{"formula": "reaction AlI4* → AlI3* + I* on Al-terminated D023-ZrAl3(110)", "xc": "RPBE//rev-vdW-DF2", "remark": "this method puts whole depositions too far uphill", "surface reaction energy ΔE, each adsorbate in its own cell [eV]": -1.14}
{"formula": "H loss from cyclo[C(CH2CH3)(SiH)CHCHCHCH]* to the surface, giving cyclo[C(CH2CH3)(Si)CHCHCHCH]* + H*, on Co/Si-terminated CoSi2(110)", "xc": "rev-vdW-DF2", "remark": "not checked against measurements", "surface reaction energy ΔE, each adsorbate in its own cell [eV]": -0.07}
{"formula": "bare tetragonal SrTiO3(001), SrO-ended", "case": "etch step CHF3(g) → CHF2 (on 1 O and 2 Sr) + F (on 4 Sr and 1 Ti), with the surface's Ti-O, Sr-O and Sr-O parted (CHF3 breaking its C-F bond), 1.21 nm² cell", "xc": "RPBE//r2SCAN+rVV10", "remark": "not checked against measurements", "ΔE_rxn (separated reactants → product) [eV]": -2.73}
{"formula": "SiHCl3* → SiHCl2* + Cl* over Si-terminated NiSi2(111) in the presence of 5.2 CH2CHCH2 per nm²", "case": "surface cell area 1.15 nm²", "xc": "rev-vdW-DF2", "remark": "not checked against measurements; the surface itself rearranges; the layer has a lower arrangement that the search missed; the search may have missed a lower arrangement of the layer", "surface reaction energy ΔE, each adsorbate in its own cell [eV]": 0.14}
{"formula": "reaction MoF5* + SiCl3* → MoF4* + SiCl3F* on Mo/Si-terminated tetragonal MoSi2(110)", "xc": "optB88-vdW//rev-vdW-DF2", "remark": "this method puts whole depositions too far uphill", "surface reaction energy ΔE, each adsorbate in its own cell [eV]": -1.02}
{"formula": "reaction Hf(CH3)2Cp2* → Hf(cyclo[CCHCHCHCH])(CH3)2(Cp)* + H* on Si-terminated HfSi(210) (axes b < c < a)", "xc": "r2SCAN+rVV10//rev-vdW-DF2", "remark": "this method puts whole depositions too far uphill; an adsorbate's ring lies on the surface, and has nearly left its metal", "surface reaction energy ΔE, each adsorbate in its own cell [eV]": -0.47}
{"formula": "amorphous phase of Ta3N5", "case": "reaction Ta-N + H2S → Ta-SH + H-N of one molecule with one Ta-N bond, at one 2.01 Å bond picked for a low transition state and as typical, with the attacked Ta bonded to 5 N, and the leaving N to 3 Ta at angles of 101° and 141° to the bond", "xc": "rev-vdW-DF2 on r2SCAN+rVV10 geometries", "remark": "the same calculation in r2SCAN+rVV10 missed its lab check on reaction energies; a learned potential made the glass; other bonds change too; the search is unsure in glasses with a metal; the molecule falls apart with no barrier; the attacked bond doesn't fully break; includes a lasting rearrangement of the glass", "energy change on reaction, starting from the free gas and the gas-free glass (negative when favoured) [eV]": 0.03}
{"formula": "H2O* dissociation to OH* + H* on CH2CHCH2/Mo(321) with 2.7 CH2CHCH2 species/nm²", "case": "surface cell area 1.11 nm²", "xc": "RPBE//rev-vdW-DF2", "remark": "not checked against measurements; the layer rearranges into a higher form than its reference, and a lower one may exist", "surface reaction energy ΔE, each adsorbate in its own cell [eV]": -1.46}
{"formula": "α-cristobalite SiO2(101) with 4.9 single silanols per nm²", "case": "reaction O-AlMeCl* + N2H4 → O-AlCl(NHNH2)* + CH4 (co-reactant's ligand exchange; following O-H* + AlMe2Cl → O-AlMeCl* + CH4; the grafted Al is bonded to one O and one OH of the surface), 1.63 nm² cell", "xc": "HSE06-D3(BJ)//r2SCAN+rVV10 with a CCSD(T) cluster correction", "remark": "not checked against measurements", "energy of reaction ΔE_r (reactants and products both separated) [eV]": -0.79, "energy change on going from infinitely separated reactants to surface-bound products, before any desorb [eV]": -0.97, "ΔE for desorption of the volatile product [eV]": 0.18}
{"formula": "Hf(NH3)Br2* dissociation to Hf(NH2)Br2* + H* on the HfN(100) surface exposing both Hf and N", "xc": "RPBE//rev-vdW-DF2", "remark": "this method puts whole depositions too far uphill", "surface reaction energy ΔE, each adsorbate in its own cell [eV]": -0.92}
{"formula": "otherwise H-covered diamond(111)", "case": "reaction PH2* → PH* + H* (decomposition of an adsorbed fragment; the group's H moves to a surface C atom that is two bonds from its site) at two neighbouring top atoms (C-PH2 and bare C), 0.88 nm² cell", "xc": "HSE06-D3(BJ)//r2SCAN+rVV10 with a CCSD(T) cluster correction", "remark": "not checked against measurements", "reaction energy ΔE [eV]": -0.94}
{"formula": "loss of one H atom from adsorbed NH3 to the Rh(211) surface, leaving NH2* and H*, at a chlorine precoverage of 5.6 atoms per nm²", "case": "surface cell area 1.07 nm²", "xc": "RPBE//rev-vdW-DF2", "remark": "not checked against measurements", "surface reaction energy ΔE, each adsorbate in its own cell [eV]": 0.82}
{"formula": "Al(CH3)3* → Al(CH3)2* + CH3* on iPr-amd-precovered (1.2 nm⁻²) Al/Ni-terminated NiAl(110)", "case": "1.64 nm² cell, iPr-amd: N,N'-diisopropylacetamidinate", "xc": "optB88-vdW//rev-vdW-DF2", "remark": "this method puts whole depositions too far uphill", "surface reaction energy ΔE, each adsorbate in its own cell [eV]": -0.29}
{"formula": "CH2OH* → HCHO* + H* on Al/Cu-terminated η2-CuAl(001) (axes b < c < a)", "xc": "rev-vdW-DF2", "remark": "not checked against measurements", "surface reaction energy ΔE, each adsorbate in its own cell [eV]": -0.39}
{"formula": "breakdown of surface-bound CHNH to adsorbed CH and NH fragments on (010)-oriented ScSi (Sc/Si surface termination, unit cell edges c < a < b)", "xc": "optB88-vdW//rev-vdW-DF2", "remark": "not checked against measurements", "surface reaction energy ΔE, each adsorbate in its own cell [eV]": -0.18}
{"formula": "SiCl3I* dissociation to SiCl3* + I* on the Ti5Si3(0001) surface exposing both Si and Ti", "xc": "r2SCAN+rVV10//rev-vdW-DF2", "remark": "not checked against measurements; run without spin, with rev-vdW-DF2's change with spin added; the program warned about an electronic state", "surface reaction energy ΔE, each adsorbate in its own cell [eV]": -2.68}
{"formula": "MgCl2 surface with (10-14) orientation", "case": "ligand transfer Cl* + Hacnac → acnac* + HCl (acnac = 4-iminopent-2-en-2-olate), which hands acnac to a top Mg atom (originally bonded to 5 Cl), 1.56 nm² surface cell", "xc": "rev-vdW-DF2//r2SCAN+rVV10", "remark": "not checked against measurements; the product has a lower form", "reaction energy at infinite separation of both reactants and products [eV]": 0.58, "desorption energy of the gaseous reaction product [eV]": 0.40}
{"formula": "reaction AlH(CH3)2* → AlH(CH3)* + CH3* on Al-terminated γ-TiAl(110) precovered with 4.4 N(CH3)2 per nm²", "case": "surface cell area 1.37 nm²", "xc": "RPBE//rev-vdW-DF2", "remark": "this method puts whole depositions too far uphill; the layer rearranges into a higher form than its reference, and a lower one may exist; an adsorbed state may be short-lived", "surface reaction energy ΔE, each adsorbate in its own cell [eV]": -1.00}
{"formula": "surface reaction CH4(a) → CH3(a) + H(a) on Ir(211) at a pre-existing CH3 coverage of 8.2 nm⁻²", "case": "surface cell area 1.09 nm²", "xc": "optB88-vdW//rev-vdW-DF2", "remark": "not checked against measurements", "surface reaction energy ΔE, each adsorbate in its own cell [eV]": 0.86}
{"formula": "SiHCl3(a) → SiCl3(a) + H(a) on Si-terminated Mo3Si(110) predosed to a coverage of 8.9 C atoms/nm²", "case": "surface cell area 1.35 nm²", "xc": "r2SCAN+rVV10//rev-vdW-DF2", "remark": "not checked against measurements; the surface itself rearranges; an adsorbed state may be short-lived; may include a further rebuilding of the surface", "surface reaction energy ΔE, each adsorbate in its own cell [eV]": -1.09}
{"formula": "Si3H8(ads) → SiH3SiHSiH3(ads) + H(ads) on Si-terminated IrSi(011), axes b < a < c, at an Cl precoverage of 8.9 nm⁻²", "case": "surface cell area 1.57 nm²", "xc": "r2SCAN+rVV10//rev-vdW-DF2", "remark": "not checked against measurements; the layer rearranges into a higher form than its reference, and a lower one may exist", "surface reaction energy ΔE, each adsorbate in its own cell [eV]": -1.24}
{"formula": "amorphous phase of Hf2Si2O5N2", "case": "reaction Si-O + H2 → Si-H + H-O of one molecule with one Si-O bond, one 1.64 Å Si–O linkage selected for low TS energy, attack at the Si center bearing 3 O and 1 N, leaving O shared by 1 Si and 2 Hf at 90° and 138° to the linkage", "xc": "r2SCAN+rVV10", "remark": "this method missed its lab check on reaction energies; a learned potential made the glass; other bonds change too; the search is unsure in glasses with a metal; the attacked bond doesn't fully break", "energy change on reaction, starting from the free gas and the gas-free glass (negative when favoured) [eV]": 0.98}
{"formula": "unpassivated Si(100) p(2×2) surface with buckled dimers", "case": "reaction SiCl3* → SiCl2* + Cl* (further dissociation; following Si2Cl6 → SiCl3* + SiCl3*; the grafted Si is bonded to one Si of the surface; SiCl3 = trichlorosilyl), 1.18 nm² surface cell", "xc": "HSE06-D3(BJ)//r2SCAN+rVV10", "remark": "not checked against measurements", "energy change of the reaction [eV]": -0.38, "reaction energy for forming the product at the most favorable site found [eV]": -0.85}
{"formula": "dissociation of adsorbed cyclo[CH(SiH3)CHCHCHCH] into adsorbed cyclo[CH(SiH2)CHCHCHCH] and adsorbed H on the Ni/Si-terminated NiSi(010) slab (axis convention b < a < c)", "xc": "optB88-vdW//rev-vdW-DF2", "remark": "not checked against measurements", "surface reaction energy ΔE, each adsorbate in its own cell [eV]": -0.47}
{"formula": "Ni(CH2CHCH2)* + H* → Ni* + CH3CHCH2* step on the Al-terminated (10-11) facet of Ni2Al3", "xc": "RPBE//rev-vdW-DF2", "remark": "this method puts whole depositions too far uphill", "surface reaction energy ΔE, each adsorbate in its own cell [eV]": 0.11}
{"formula": "RuAl(110) with 1.0 fluorine atoms per square nanometre on the terrace", "case": "etch step *Ru + *F → RuF(g) (the Ru is an adatom, and takes F from the terrace), 1.00 nm² surface cell", "xc": "r2SCAN+rVV10", "remark": "not checked against measurements; its electronic state is in doubt; r2SCAN+rVV10's magnetism here may be an artefact", "reaction energy to the adsorbed products, before desorption [eV]": -0.18}
{"formula": "amorphous phase of ZnSnO3", "case": "reaction Sn-O + NH3 → Sn-NH2 + H-O of one molecule with one Sn-O bond, one typical site: 2.03 Å bond, attacked Sn with 6 O neighbors, leaving O with 1 Zn and 2 Sn neighbors, angles to the bond 106° and 128°", "xc": "rev-vdW-DF2 on r2SCAN+rVV10 geometries", "remark": "the same calculation in r2SCAN+rVV10 missed its lab check on reaction energies; a learned potential made the glass; other bonds change too; the search is unsure in glasses with a metal; the energy may include a settling of the glass", "energy change on reaction, starting from the free gas and the gas-free glass (negative when favoured) [eV]": 2.13}
{"formula": "the reaction HCOOH* → COOH* + H* on Ru(0001) precovered with 2.9 tmm per nm²", "case": "1.02 nm² cell, tmm: trimethylenemethane", "xc": "RPBE//rev-vdW-DF2", "remark": "not checked against measurements", "surface reaction energy ΔE, each adsorbate in its own cell [eV]": -0.58}
{"formula": "Si40C44H60 model of a-SiC:H at 42 at% H", "case": "reaction Si-CH3 + HBr → Si-Br + CH4 of one molecule with one Si-CH3 bond, minimum over the sampled bonds of this type", "xc": "PBE0-D3(BJ) on r2SCAN+rVV10 geometries", "remark": "the same calculation in r2SCAN+rVV10 missed its lab check on reaction energies; the glass is a bond-switching model", "overall reaction energy from the separated molecule and glass to the reacted glass and gaseous by-product (negative if exothermic) [eV]": -1.37}
{"formula": "θ-phase TaN(0001) with one monolayer of NH occupying the lattice sites of the next N layer", "case": "reaction N-Ta(NtBu)(NEt2)2* + H → N-Ta(NtBu)(NEt2)(NEtCHMe)* + H2 (hydrogen abstraction by a radical; following N-H* + Ta(NtBu)(NEt2)3 → N-Ta(NtBu)(NEt2)2* + HNEt2; the grafted Ta is bonded to one N of the surface), 0.89 nm² surface cell", "xc": "r2SCAN+rVV10", "remark": "not checked against measurements; a structure isn't fully relaxed; its electronic state is in doubt", "E_rxn (separated products vs. separated reactants) [eV]": -0.85, "energy of reaction from isolated reactants to isolated products, at the best site identified [eV]": -2.11, "reaction energy excluding product desorption (separated reactants to adsorbed products) [eV]": -0.90}
{"formula": "amorphous La2Hf2O7", "case": "reaction La-O + HF → La-F + H-O of one molecule with one La-O bond, mean over 3 typical bonds", "xc": "r2SCAN+rVV10", "remark": "this method missed its lab check on reaction energies; a learned potential made the glass; the search is unsure in glasses with a metal; at some sites the attacked bond doesn't fully break", "energy change on reaction, starting from the free gas and the gas-free glass (negative when favoured) [eV]": -0.88}
{"formula": "clean GaP(110)", "case": "reaction Zn(CH3)2(g) → ZnCH3* + CH3* (dissociative adsorption; ZnCH3 goes to the P atom and CH3 to the Ga atom) at two bonded surface atoms (bare Ga and bare P), 1.25 nm² cell", "xc": "rev-vdW-DF2//r2SCAN+rVV10", "remark": "not checked against measurements", "energy of reaction from the separated reactants to the product, minimized over the sites tried [eV]": -1.33}